Simulation summary

With HSE, we obtain for the Ca<sub>2</sub>SnTe<sub>3</sub> (11-20) surface (space group P-3m1) (6.7 Å thick) an ionization energy of 4.1 eV.
Calculations on the In<sub>2</sub>S<sub>2</sub>Se (001) surface (space group C2/c) (14.9 Å thick) with GGA-PBEsol yield an ionization energy of 6.4 eV.
Calculations on the Ba<sub>2</sub>MgSO<sub>6</sub> (110) surface (space group Fm-3m) (11.0 Å thick) with r²SCAN yield an ionization energy of 5.2 eV.
With DFT-LDA, we obtain for a thin (001)-oriented layer of MgAs<sub>2</sub> (ca. 8 Å thick) an ionization energy of 4.7 eV.
Calculations on an isolated sheet of CoAlCl<sub>6</sub> (space group C2) (number of layers: 3) with HLE17 yield an ionization energy of 9.2 eV.
With vdW-DF-cx, we obtain for the (11-20) surface of CsRbAuCl (space group R3m) (12.0 Å film) an ionization energy of 4.1 eV.
With mBEEF, we obtain for an isolated sheet of CdAlCl<sub>4</sub> (space group P-1) (number of layers: 2) an ionization energy of 6.9 eV.
Calculations on an isolated sheet of Sb<sub>4</sub>S<sub>3</sub>Te<sub>3</sub> (space group P2/m) (1L nanosheet) with rVV10 yield an ionization energy of 5.2 eV.
Calculations on the CuBSSe (010) surface (space group Cc) (14.4 Å thick) with HSE yield an ionization energy of 5.9 eV.
Calculations on an isolated sheet of LaAt<sub>3</sub> (space group Cmcm) (1L nanosheet) with rVV10 yield an ionization energy of 5.6 eV.
With HSE, we obtain for a (110) film of FrTlCl3 (about 8 Å thick) an ionization energy of 7.0 eV.
With HISS, we obtain for the ZnAlPS (11-20) surface (space group R3m) (13.4 Å thick) an ionization energy of 6.6 eV.
Calculations on the KScSe<sub>2</sub> (11-20) surface (space group P-3m1) (13.7 Å thick) with r²SCAN yield an ionization energy of 4.6 eV.
With GGA-PBEsol, we obtain for the Cd<sub>5</sub>S<sub>4</sub>Se (100) surface (space group I-4) (9.3 Å thick) an ionization energy of 5.8 eV.
With optPBE-vdW, we obtain for an isolated sheet of lutetium oxybromide (LuOBr) an ionization energy of 7.3 eV.
Calculations on the Hg<sub>3</sub>ZnTe<sub>4</sub> (11-20) surface (space group R3m) (11.3 Å thick) with HSE yield an ionization energy of 5.4 eV.